Within r2SCAN meta-GGA, Ni2TlS2(101) surface (space group I4/mmm) (7.1-Å-thick slab) is found to have a surface formation energy of 0.4 J/m2.
Li2TaNbO6 (space group R3) was studied in GW (G₀W₀@PBE), where its calculated bandgap equals 5.0 eV.
Within DFT (PBE), a neutral germanium-site vacancy (site 2 of 3) in GeC (space group Imm2) (30-site supercell, μ_Ge at the Ge-rich limit) is found to have a ΔE_f of 0.6 eV.
Within DFT (PBEsol), the (010) surface of Nb3CN2 (space group Amm2) (4.6 Å film) is found to have a surface formation energy of 3.4 J/m2.
Within r2SCAN meta-GGA, HfNb2CN2 (space group C2/m) is found to have an a of 5.506 angstrom, a unit-cell parameter b of 9.454 angstrom, a unit cell dimension c of 3.183 angstrom, a density of 9.926 g/cm³, a mean nearest-neighbour (NN) spacing of 2.196 angstrom and a Hf–neighbour distance averaged over the 6 closest atoms of 2.239 angstrom.
A neutral nitrogen-site vacancy (next to 4 Hf and 2 Zr) in ZrHfN2 (space group P4/mmm) (supercell of 32 atoms) was studied in DFT (PBEsol), where its mean outward displacement of first-shell atoms from the defect site equals 0.020 angstrom and its largest atomic shift in the host crystal equals 0.043 angstrom.
Within DFT (PBEsol), the (10-10) surface of Na2Pt (space group P63/mmc) (16.9 Å film) (remark: doubtful) is found to have a surface formation energy of 0.4 J/m2.
AuYSe2 (space group P3m1) was studied in DFT (PBE), where its V/N equals 28 Å³/atom.
SnGe2Se3 (space group P3m1) was studied in DFT (PBEsol), where its E_form equals -0.3 eV atom⁻¹.
When bulk CsCl (Pm-3m) is measured, the band gap is 8.3 eV. beta-CsCl(110) surface (7.5-Å-thick slab) was studied in HSE06+D3(BJ), where its calculated bandgap equals 5.0 eV.
NbMo(100) surface (space group Cmmm) (8.0-Å-thick slab) was studied in AM05 (remark: doubtful: it includes the strain energy of another functional's geometry), where its surface formation energy equals 3.4 J/m2.
Within HSE06 hybrid DFT, P2Se3 (space group P21/c) is found to have a calculated bandgap of 2.2 eV.